TiW<sub>3</sub> (space group C2/m), -1% uniaxial strain parallel to [010]
functional: PET-OMat-S (machine-learned potential)
strain energy E<sub>s</sub>: 1.092 meV atom⁻¹
σ<sub>uniaxial</sub> (tensile > 0): -2.165 GPa

Bi<sub>2</sub>Te<sub>3</sub>, two-dimensional (2D) nanosheet, +0.75% equibiaxial in-plane strain
functional: PET-OMAD-S (machine-learned potential)
strain energy E<sub>s</sub>: 0.638 meV atom⁻¹
mean in-plane stress (σ<sub>xx</sub> + σ<sub>yy</sub>)/2 (negative in compression): 0.408 N/m

WTe2, sheet, +2% biaxial strain in its plane
functional: PET-OMAD-S (machine-learned potential)
strain energy E<sub>s</sub>: 8.228 meV atom⁻¹
mean in-plane stress (σ<sub>xx</sub> + σ<sub>yy</sub>)/2 (negative in compression): 1.822 N/m

TaNb7C8 (space group P2/m), +2% biaxial strain in the (001) plane, other dimensions held
functional: PET-OMat-S (machine-learned potential)
strain energy E<sub>s</sub>: 17.61 meV atom⁻¹
mean in-plane stress (negative in compression): 12.00 GPa

In<sub>2</sub>Te<sub>5</sub> (space group I4/m), +0.75% uniaxial strain parallel to [001]
functional: DFT-LDA
strain energy E<sub>s</sub>: 0.313 meV atom⁻¹
σ<sub>uniaxial</sub> (tensile > 0): 0.407 GPa

CaF2 (space group Fm-3m), +1% uniaxial strain along [001]
functional: revPBE+D3(BJ)
strain energy E<sub>s</sub>: 0.593 meV atom⁻¹
σ<sub>uniaxial</sub> (tensile > 0): 1.341 GPa

Sn<sub>3</sub>S<sub>5</sub>Se (space group P3m1), ε<sub>biax</sub> = -2.25% in the (0001) plane
functional: DFT-LDA
strain energy E<sub>s</sub>: 11.00 meV atom⁻¹
mean in-plane stress (negative in compression): -3.705 GPa

Cu<sub>3</sub>AgBr<sub>4</sub> (space group P-43m), ε<sub>biax</sub> = -1% in the (001) plane
functional: CHGNet 0.3.0+D3(BJ) (machine-learned potential)
strain energy E<sub>s</sub>: -0.063 meV atom⁻¹
mean in-plane stress (negative in compression): -0.005 GPa